rhombohedral boron monoselenide (BSe) (R3̄m, #166) was studied in r²SCAN, where its ρ equals 4.35 g cm⁻³ and its cohesive energy Ec equals 4.58 eV/atom.